With a mean-field microkinetic model on rev-vdW-DF2 (worse than guessing on published processes), we obtain for Ru thermal ALD on Ru(0001) with RuF5 as the precursor and HCOOH as the co-reactant (doses: 10 Pa for 2 s then 100 Pa for 10 s, with 5 s purges) (remark: this model missed its lab check; no growth of Ru; that may be false, as this functional puts deposition too far uphill; the outcome rests on a by-product's vapour pressure, which is very unsure) a net Ru deposition per ALD cycle at 100 °C of 0.044 atoms/nm².